Calculated properties

second intermediate in the aqueous cleavage of the Si-As bond of SiF3-AsH2 (a cluster model of arsenic-doped silicon) by HF, 3 further explicit waters, etchant at 1 mol/L, associative path; at this point: adduct | ωB97M-V/SMD//B3LYP-D4 | Si-As Wiberg bond order (bond to the leaving group) 0.79 | IAO atomic charge at the Si centre 1.74 e | IAO atomic charge on the departing As atom -0.24 e | Wiberg bond order (WBO) of the new silicon–oxygen bond 0.32